Be4WN4 (P3m1), gap: HSE06, wavelength: 589, thickness: 500 | r²SCAN with independent particles and HSE06's gap | α at λ = 589 nm 1.29 per μm | photovoltaic efficiency limit for an absorber thickness of 500 nm 11.5 % | high-frequency dielectric constant ε_∞ in the independent-particle approximation 7.04